Computed values

Task: estimate the DD-r2SCAN + one-dimensional multiphonon theory with HSE06 coupling result for the complex formed by a substitutional germanium impurity at the aluminum site and a nitrogen-site vacancy in wurtzite AlN (No. 186) (net spin moment: 0 μB for charge +2, 1 μB for charge +1) (remark: from an extrapolated curve; other routes probably dominate; such values missed their lab check badly, and real capture can be far faster).
Answer: direct multiphonon capture cross-section at 300 K (electron capture at charge +2) 5.5e-23 cm²

Task: estimate the DFT (LDA) result for 1L-SiS in the SnS-type phase (nonpolar reference, at the polar phase's lattice) (remark: not checked against measurements; the gap closes away from the polar form, so it's sensitive to the k-mesh; the gap closes, so it's sensitive to the k-mesh).
Answer: energy relative to the polar form 855.65 meV per 4-atom cell

Task: estimate the DFT-HSE06 result for the complex formed by a substitutional aluminum impurity at the hafnium site and a substitutional tungsten impurity at the hafnium site in ordered Hf0.5Zr0.5O2 (No. 7) (atomically ordered alloy, global-minimum geometry for each charge state q) (remark: the supercell may bias an open shell's anisotropy; not checked against measurements).
Answer: lowest principal value of the elastic dipole (positive if it expands the crystal) (charge -1, Fermi level at the valence band top) -10.2 eV, middle principal value of the elastic dipole (positive if it expands the crystal) (charge -1, Fermi level at the valence band top) -9.2 eV and highest principal value of the elastic dipole (positive if it expands the crystal) (charge -1, Fermi level at the valence band top) -1.6 eV

Q: What does DFT-r2SCAN give for an O atom (bonded to 4 Zn; 2.33 Å from the defect) at an O vacancy holding one H (charge +1; as H on metal; the missing O was bonded to 1 In and 3 Zn; nearest metals Zn at 2.1 Å, Zn at 2.2 Å, Zn at 2.4 Å, In at 2.4 Å and Zn at 3.1 Å) in amorphous indium-zinc oxide (1:5 In:Zn) (remark: such values missed their lab check; a learned potential made the glass)?
A: The quadrupole coupling C_Q of ¹⁷O is -2.31 MHz and the field-gradient asymmetry η is 0.62.